First-principles data

formula	functional	surface grafting energy [eV per site]	ionisation energy [eV]	electron affinity (E_vac − E_C) [eV]
(111)-oriented silicon with 66.7% F and 33.3% P surface coverage	VASP (PBE)	-0.604	6.23	5.65